Calculated properties

compound & symmetry & theory & mean distance from the Ga site to its 3 nearest neighbours [Å] \\
\hline
GaAl3N3Sb & Cm & DFT-r2SCAN & 2.408 \\